Calculated properties

crystal  system  theory  remark  energy difference ΔE for Si-site substitution in bulk-like Si, measured from the main interface site [eV]  E(Si site, 3rd atomic layer of Si) − E(main interface site) [eV]  E_rel (substitutional, Si atomic layer 2, main interface site = 0) [eV]  energy change on moving the impurity from the main interface site to a substitutional site in the first silicon atomic layer [eV]  relative energy (Si site in bulk-like NiSi vs. main interface site) [eV]
Sb in place of Si at the interface of NiSi(212) on Si(001)  1.69×10¹⁴ per cm²  hybrid DFT (HSE06)  the contact is strongly strained; a lone dopant may differ; an idealized interface; the same calculation in r2SCAN failed its lab check  1.05  0.29  0.16  0.00  1.11